Simulation summary

gaseous SnBr2I, name: dibromoiodotin by G0W0@ωB97X-D3(BJ)//ωB97X-D3(BJ) (remark: not checked against measurements) => binding energy of occupied level 1, counted from the highest, with levels of like energy grouped 9.0 eV, binding energy of occupied level 2, counted from the highest, with levels of like energy grouped 10.2 eV, binding energy of occupied level 3, counted from the highest, with levels of like energy grouped 10.4 eV, binding energy of occupied level 4, counted from the highest, with levels of like energy grouped 10.9 eV, binding energy of occupied level 5, counted from the highest, with levels of like energy grouped 11.1 eV, binding energy of occupied level 6, counted from the highest, with levels of like energy grouped 11.5 eV
bixbyite In2O3, molybdenum–zinc complex (Mo_In–Zn_In), most favourable atomic arrangement for each defect charge by r²SCAN (remark: the supercell may bias an open shell's anisotropy; not checked against measurements) => lower bound over defect orientations of the formation energy change per unit tensile biaxial strain in the (001) plane, charge +1, Fermi level at VBM 53 meV/%, (dE_f/dε_∥)_max over orientations, (001) biaxial strain, tension positive, q = +1, E_F = E_VBM 82 meV/%, strain derivative of the defect formation energy for uniaxial stress along [110] (tensile strain positive), charge state +1, E_F at the VBM, minimum over defect orientations 7 meV/%, maximum strain derivative of the defect formation energy over orientations, uniaxial tension along [110], charge state +1, Fermi level at the VBM 40 meV/%
hexagonal La2O3 (P-3m1), Hf on La's site next to interstitial H, charge +2, on the O site with 4 La at 2.37 to 2.45 Å by r²SCAN => O Bader charge (one atom, 0.5 Å from the defect center) -1.36 e, O Bader charge (one atom, 2.5 Å from the defect center) -1.42 e, average Bader charge of 2 O atoms 2.7 Å from the defect center -1.35 e, La Bader charge (one atom, 2.8 Å from the defect center) 2.09 e, O Bader charge (one atom, 3.1 Å from the defect center) -1.41 e, average Bader charge of 2 La atoms 3.2 Å from the defect center 2.10 e
reaction Rh(Cp)* → Rh(cyclo[CCHCHCHCH])* + H* on Rh(100) by harmonic transition-state theory on RPBE//rev-vdW-DF2 => decadic logarithm of the forward rate coefficient in s⁻¹ at 200 °C -1.3, decadic logarithm of the forward rate coefficient in s⁻¹ at 300 °C 1.1, decadic logarithm of the forward rate coefficient in s⁻¹ at 400 °C 2.7
amorphous Ga-Zn oxide (Ga:Zn = 5:1), Ga atom (bonded to 4 O at 1.80 to 1.87 Å) (the lower in coupling of 2 such), defect-free, quenched sample 3 by r²SCAN (remark: such values missed their lab check; a learned potential made the glass) => gallium-71 quadrupolar coupling C_Q -12.3 MHz, EFG tensor asymmetry 0.34
H_i defect in amorphous In-Si oxide, cation ratio In:Si = 14:1, average over sites by r²SCAN + transition-state theory (remark: a learned potential made the glass; not checked against measurements; in r2SCAN it would probably ionise first at some sites) => lg(k/s⁻¹) for the lowest-barrier H jump from metal to metal at 100 °C in charge state -1 1.9, lg(k/s⁻¹) for the lowest-barrier H jump from metal to metal at 250 °C in charge state -1 5.2, lg(k/s⁻¹) for the lowest-barrier H jump from metal to metal at 400 °C in charge state -1 7.0
amorphous InGaZnO_x (In/Ga/Zn molar ratio 2/1/3), Zn atom (bonded to 4 O at 1.91 to 2.24 Å), no defects, quench #7 by r²SCAN (remark: such values missed their lab check; a learned potential made the glass) => ⁶⁷Zn quadrupolar coupling constant C_Q 32.8 MHz, EFG tensor asymmetry 0.44
CuAu-I ordered In0.5Ga0.5As, vacancy–hydrogen complex (V_In–H_i), In and Ga in alternate (001) planes (the real alloy is mostly random), charge -2, Cs symmetry, local vibrational mode: the 2nd highest of 3, a bend or wag of H across its bond to As by PBEsol at r²SCAN's lattice => harmonic wavenumber for a supercell of 64 lattice sites with single-k-point sampling 565 cm^-1